First-principles data

With rev-vdW-DF2, we obtain for an ordered monolayer of the carboxylic acid C13H26O2 (R-COOH → RCOO* + ½ H2, R = dodecyl) on bare θ-TaN(0001), Ta termination (remark: not checked against measurements; the uncoated surface has a lower, rebuilt form; a small difference, which magnifies errors; at one density or more, a carboxylate has bent over, and binds through its carbon too) a reaction energy per additional molecule as coverage goes from 3.84 to 4.48 nm⁻² (negative if favourable) of -3.4 eV and a reaction energy per additional molecule as coverage goes from 4.48 to 5.38 nm⁻² (negative if favourable) of -2.0 eV.
Calculations on an ordered monolayer of the amine C18H39N (R-NH2 → RNH2*, R = octadecyl) on bare Ag(111) surface with optB88-vdW on rev-vdW-DF2 geometries (remark: not checked against measurements; a small difference, which magnifies errors; at one density or more, not every molecule is bonded to the surface) yield a reaction energy per additional molecule as coverage goes from 3.97 to 4.63 nm⁻² (negative if favourable) of -2.3 eV and a reaction energy per additional molecule as coverage goes from 4.63 to 5.56 nm⁻² (negative if favourable) of -3.2 eV.